Calculated properties

We ran DFT (r2SCAN) on La₂Ca₃Si₄ [Pnma] and found that its average volume per atom is 26.2 Å³ per atom.

We ran DFT (r2SCAN) on Zn₂Cu₂La₂CaSi₄ [Immm] and found that its average volume per atom is 19.7 Å³ per atom.